Calculated properties

- Rh4Pt3Cu (space group C2/m): r²SCAN interband ε2 (3 eV) 13, interband ε2 (5 eV) 4.7
- HfTaRu2 (space group P4/mmm): r²SCAN interband ε2 (0.5 eV) 56, interband ε2 (0.75 eV) 38, interband ε2 (1 eV) 23, interband ε2 (1.25 eV) 18, interband ε2 (1.5 eV) 15, interband ε2 (2 eV) 15
- ordered Mg<sub>0.5</sub>Zn<sub>0.5</sub>Au<sub>7</sub> (space group P4/mmm, #123): r²SCAN interband ε2 (0.5 eV) 74, interband ε2 (0.75 eV) 28, interband ε2 (1 eV) 13, interband ε2 (1.25 eV) 7.6, interband ε2 (1.5 eV) 5.2, interband ε2 (2 eV) 3.0
- Au<sub>5</sub>Zn<sub>2</sub>Al (space group Pbam, #55): r²SCAN interband ε2 (0.5 eV) 81, interband ε2 (0.75 eV) 30, interband ε2 (1 eV) 15, interband ε2 (1.25 eV) 18, interband ε2 (1.5 eV) 20, interband ε2 (2 eV) 16
- Sc<sub>4</sub>PdAgZn<sub>2</sub> (space group R-3m, #166): r²SCAN interband ε2 (0.5 eV) 52, interband ε2 (0.75 eV) 16, interband ε2 (1 eV) 8.0, interband ε2 (1.25 eV) 8.3, interband ε2 (1.5 eV) 9.9, interband ε2 (2 eV) 8.1
- Ba<sub>2</sub>MgPd<sub>3</sub>As<sub>4</sub> (space group P-4m2, #115): r²SCAN interband ε2 (0.5 eV) 55, interband ε2 (0.75 eV) 38, interband ε2 (1 eV) 23, interband ε2 (1.25 eV) 15, interband ε2 (1.5 eV) 8.4, interband ε2 (2 eV) 4.7
- Y<sub>2</sub>ScZrO (space group P4/mmm, #123): r²SCAN interband ε2 (0.5 eV) 69, interband ε2 (0.75 eV) 51, interband ε2 (1 eV) 31, interband ε2 (1.25 eV) 27, interband ε2 (1.5 eV) 19, interband ε2 (2 eV) 20
- Sr<sub>2</sub>NiIrIn<sub>4</sub> (space group Amm2, #38): r²SCAN interband ε2 (0.5 eV) 70, interband ε2 (0.75 eV) 38, interband ε2 (1 eV) 26, interband ε2 (1.25 eV) 25, interband ε2 (1.5 eV) 20, interband ε2 (2 eV) 13
- Sr3Zn2Ga (space group P4/mmm): r²SCAN interband ε2 (0.5 eV) 77, interband ε2 (0.75 eV) 41, interband ε2 (1 eV) 24, interband ε2 (1.25 eV) 14, interband ε2 (1.5 eV) 12, interband ε2 (2 eV) 11
- Ca<sub>2</sub>Au<sub>3</sub>In<sub>4</sub>Ge<sub>2</sub> (space group Cmmm, #65): r²SCAN interband ε2 (3 eV) 13, interband ε2 (5 eV) 4.5
- Ca<sub>2</sub>N<sub>2</sub>F (space group C2/c, #15): r²SCAN interband ε2 (0.5 eV) 5.8, interband ε2 (0.75 eV) 12, interband ε2 (1 eV) 8.4, interband ε2 (1.25 eV) 2.0, interband ε2 (1.5 eV) 0.27, interband ε2 (2 eV) 0.18
- Mg<sub>3</sub>Ag<sub>6</sub>In<sub>2</sub> (space group C2/m, #12): r²SCAN interband ε2 (3 eV) 8.6, interband ε2 (5 eV) 2.3
- SrNi3Ge2 (space group P63/mmc): r²SCAN interband ε2 (3 eV) 7.8, interband ε2 (5 eV) 7.2
- ordered Ba<sub>0.5</sub>Sr<sub>0.5</sub>AuSb (space group P-3m1, #164): r2SCAN+rVV10 interband ε2 (0.5 eV) 12, interband ε2 (0.75 eV) 10, interband ε2 (1 eV) 7.2, interband ε2 (1.25 eV) 6.2, interband ε2 (1.5 eV) 9.2, interband ε2 (2 eV) 18
- La<sub>2</sub>Pd<sub>5</sub>Cu<sub>2</sub> (space group P4/mmm, #123): r²SCAN interband ε2 (0.5 eV) 40, interband ε2 (0.75 eV) 36, interband ε2 (1 eV) 24, interband ε2 (1.25 eV) 23, interband ε2 (1.5 eV) 19, interband ε2 (2 eV) 19
- Ba3Mg7Ge4 (space group C2/m): r²SCAN interband ε2 (0.5 eV) 22, interband ε2 (0.75 eV) 21, interband ε2 (1 eV) 21, interband ε2 (1.25 eV) 23, interband ε2 (1.5 eV) 21, interband ε2 (2 eV) 19
- BaAuZn<sub>11</sub> (space group C2/m, #12): r²SCAN interband ε2 (3 eV) 11, interband ε2 (5 eV) 3.3
- Ce<sub>3</sub>MnBi<sub>5</sub> (space group P6<sub>3</sub>/mcm, #193): r2SCAN+rVV10 interband ε2 (0.5 eV) 44, interband ε2 (0.75 eV) 36, interband ε2 (1 eV) 22, interband ε2 (1.25 eV) 22, interband ε2 (1.5 eV) 24, interband ε2 (2 eV) 21
- IrB<sub>3</sub> (space group P-6m2, #187): r²SCAN interband ε2 (3 eV) 5.2, interband ε2 (5 eV) 12
- HfPtAu<sub>2</sub> (space group Pmmn, #59): r²SCAN interband ε2 (0.5 eV) 47, interband ε2 (0.75 eV) 28, interband ε2 (1 eV) 24, interband ε2 (1.25 eV) 19, interband ε2 (1.5 eV) 16, interband ε2 (2 eV) 14
- Ba3Ta2S7 (space group I4/mmm): r2SCAN+rVV10 interband ε2 (0.5 eV) 0.85, interband ε2 (0.75 eV) 2.5, interband ε2 (1 eV) 11, interband ε2 (1.25 eV) 8.9, interband ε2 (1.5 eV) 1.7, interband ε2 (2 eV) 1.1
- Ca2RhPdN (space group P4/mmm): r²SCAN interband ε2 (0.5 eV) 45, interband ε2 (0.75 eV) 45, interband ε2 (1 eV) 32, interband ε2 (1.25 eV) 21, interband ε2 (1.5 eV) 15, interband ε2 (2 eV) 12
- Rh2Pt3Cu (space group P4/mmm): r²SCAN interband ε2 (0.5 eV) 213, interband ε2 (0.75 eV) 128, interband ε2 (1 eV) 67, interband ε2 (1.25 eV) 46, interband ε2 (1.5 eV) 34, interband ε2 (2 eV) 24
- La<sub>3</sub>SeS<sub>2</sub> (space group Immm, #71): r2SCAN+rVV10 interband ε2 (0.5 eV) 15, interband ε2 (0.75 eV) 6.6, interband ε2 (1 eV) 3.5, interband ε2 (1.25 eV) 2.2, interband ε2 (1.5 eV) 2.0, interband ε2 (2 eV) 1.7
- V<sub>2</sub>SnC (space group R-3m, #166): r²SCAN interband ε2 (0.5 eV) 56, interband ε2 (0.75 eV) 60, interband ε2 (1 eV) 40, interband ε2 (1.25 eV) 33, interband ε2 (1.5 eV) 25, interband ε2 (2 eV) 18
- YNi<sub>4</sub>P<sub>2</sub> (space group R-3m, #166): r²SCAN interband ε2 (3 eV) 9.2, interband ε2 (5 eV) 7.8
- Sc2InGe (space group P21/m): r²SCAN interband ε2 (3 eV) 12, interband ε2 (5 eV) 12
- Ba3Mg9Ag2 (space group Immm): r²SCAN interband ε2 (3 eV) 5.7, interband ε2 (5 eV) 2.3
- Pd<sub>3</sub>Au (space group I4/mmm, #139): r²SCAN interband ε2 (0.5 eV) 157, interband ε2 (0.75 eV) 66, interband ε2 (1 eV) 44, interband ε2 (1.25 eV) 34, interband ε2 (1.5 eV) 27, interband ε2 (2 eV) 17
- V (space group Pmma): r²SCAN interband ε2 (0.5 eV) 81, interband ε2 (0.75 eV) 48, interband ε2 (1 eV) 28, interband ε2 (1.25 eV) 21, interband ε2 (1.5 eV) 23, interband ε2 (2 eV) 26
- Ti<sub>2</sub>VNi (space group P4/mmm, #123): r²SCAN interband ε2 (0.5 eV) 93, interband ε2 (0.75 eV) 42, interband ε2 (1 eV) 35, interband ε2 (1.25 eV) 34, interband ε2 (1.5 eV) 33, interband ε2 (2 eV) 18
- Sr<sub>4</sub>AgIn<sub>12</sub> (space group Im-3m, #229): r²SCAN interband ε2 (0.5 eV) 126, interband ε2 (0.75 eV) 99, interband ε2 (1 eV) 50, interband ε2 (1.25 eV) 40, interband ε2 (1.5 eV) 29, interband ε2 (2 eV) 15